{"formula": "tetragonal ordered PbSe0.25Te0.75", "sg": "P4/mmm, #123", "case": "-3% biaxial strain in the (110) plane", "xc": "r²SCAN", "energy relative to the unstrained cell [meV/atom]": 26.00, "mean in-plane stress, positive in tension [GPa]": -4.501}
{"formula": "alpha-N", "sg": "Pa-3", "case": "at 3 GPa", "xc": "HSE06+D3", "volume [Å³ per atom]": 16.0}
{"formula": "Ca2PtAuN", "sg": "P4/mmm", "xc": "r²SCAN", "density of states within about 0.2 eV of the Fermi level [states/eV per atom]": 0.438, "Drude plasma energy (mean over directions) [eV]": 4.537, "Drude plasma energy (in the basal plane) [eV]": 3.244, "Drude plasma energy (along c) [eV]": 6.381, "resistivity times mean free path, ρλ (mean over directions) [10⁻¹⁶ Ω m²]": 15.37, "resistivity times mean free path, ρλ (in the basal plane) [10⁻¹⁶ Ω m²]": 30.46}
{"formula": "monoclinic MgAu2SiSSe3", "sg": "Cm, #8", "xc": "PBEsol", "calculated smallest direct gap [eV]": 0.380}